First-principles data

At the CCSD(T)//ωB97X-D3(BJ) level, gaseous Al(nPr)Cl (name: chloro(propyl)aluminium) shows an IP_ad of 6.59 eV.